Rb₃Li₂UBr₉ in P3̄m1 by r²SCAN+U -> mean atomic volume 34 Å³/atom
Cu5Zn in Cmmm by DFT (r2SCAN) -> mean atomic volume 12 Å³/atom
Hf<sub>2</sub>NbSn in P4/mmm by DFT (r2SCAN) -> mean atomic volume 21 Å³/atom
LaCo<sub>3</sub>Cr<sub>4</sub>O<sub>12</sub> in Im-3 by r²SCAN+U -> mean atomic volume 10 Å³/atom
Ca<sub>6</sub>NiBi<sub>2</sub> in P-62m by r²SCAN+rVV10 -> mean atomic volume 30 Å³/atom
C24H37AuCl4O10 in P-1 by r²SCAN+rVV10 -> mean atomic volume 9 Å³/atom
Y3MgRh3Zn2 in Amm2 by DFT (r2SCAN) -> mean atomic volume 19 Å³/atom
Ca<sub>2</sub>RuPt<sub>3</sub>Ge<sub>4</sub> in P-4m2 by DFT (r2SCAN) -> mean atomic volume 18 Å³/atom